1. Li4Sr3SnSiN6 in Cm: GGA-PBEsol (remark: without LO-TO splitting) highest optical phonon frequency at Γ 791 cm^-1
2. ZrTiPbO2 in Cmcm, #63: SevenNet-l3i5 (machine-learned potential) (remark: doubtful: it relaxed to a cell whose proportions differ from the given one's by over 8%; without LO-TO splitting) highest optical phonon frequency at Γ 498 cm^-1
3. NiSn in P63/mmc, #194, keeping the PtSn lattice: GGA-PBEsol (remark: without LO-TO splitting) highest optical phonon frequency at Γ 148 cm^-1
4. Y2Sc3AgSe8 in R3m, #160: r²SCAN (remark: without LO-TO splitting) highest optical phonon frequency at Γ 280 cm^-1
5. Sr6S5Se in C2/m, #12: HSE (remark: without LO-TO splitting) highest optical phonon frequency at Γ 240 cm^-1
6. CdCN2 in R-3m, -1.5% uniaxial strain along [11-20]: GGA-PBEsol (remark: without LO-TO splitting) highest optical phonon frequency at Γ 2022 cm^-1
7. Zr2RuSi2 in Immm, #71: GGA-PBEsol (remark: without LO-TO splitting) highest optical phonon frequency at Γ 445 cm^-1
8. Au6TeO6 in R-3, #148: MACE-MPA-0 (machine-learned potential) (remark: without LO-TO splitting) highest optical phonon frequency at Γ 454 cm^-1
9. Ga5P4Sb in I-4m2, #119, keeping the In5P4Sb lattice: r²SCAN (remark: without LO-TO splitting) highest optical phonon frequency at Γ 290 cm^-1
10. VPd2Ni2 in C2/m: GGA-PBEsol (remark: without LO-TO splitting) highest optical phonon frequency at Γ 247 cm^-1
11. Al5NAs4 in Imm2, #44, keeping the Ga5NAs4 lattice: r²SCAN (remark: without LO-TO splitting) highest optical phonon frequency at Γ 652 cm^-1
12. TiPtSSe3 in Pm: optB88-vdW (remark: without LO-TO splitting) highest optical phonon frequency at Γ 403 cm^-1